- slab model of the monoclinic Hf0.5Zr0.5O2 (-111) surface (P21/c, free-standing, 5 cation layers), ordered in alternate Hf and Zr planes, both in-plane lattice constants strained by +3%, zero adsorbate coverage: r²SCAN+rVV10 (remark: not checked against measurements) surface energy (mean of both faces, relative to the equally strained crystal) 1.53 J/m2, energy relative to the bulk monoclinic (P21/c) phase without strain 518.5 meV per cation, energy of the equally strained crystal that it was cut from relative to the bulk monoclinic (P21/c) phase without strain 73.4 meV per cation, magnitude of the difference between its faces' vacuum levels 0.01 eV
- a free-standing (-101) film of 10 cation layers cut from monoclinic (P21/c) HfO2, bare: LDA on r²SCAN+rVV10 geometries (remark: not checked against measurements) surface energy (mean of both faces) 1.71 J/m2, energy relative to the bulk monoclinic (P21/c) phase 370.9 meV per cation, magnitude of the difference between its faces' vacuum levels 0.01 eV
- slab model of the monoclinic ZrO2 (110) surface (P21/c, free-standing, 8 cation layers), HF uptake: 1 per 39 Å² per face: PBEsol on r²SCAN+rVV10 geometries (remark: not checked against measurements) surface energy (mean of both faces, relative to the crystal and free HF at 0 K) 0.45 J/m2, energy relative to the bulk monoclinic (P21/c) phase and free HF at 0 K 136.4 meV per cation, energy change from the bare film (per HF taken up, negative if favorable) -2.211 eV